Q: What does r2SCAN give for Ti3HfO8 in P-1, triclinic?
A: The net magnetic moment is 0.0 μB/atom.

Task: estimate the r2SCAN result for Nb2MoRu in Fm-3m.
Answer: net magnetic moment 0.0 μB/atom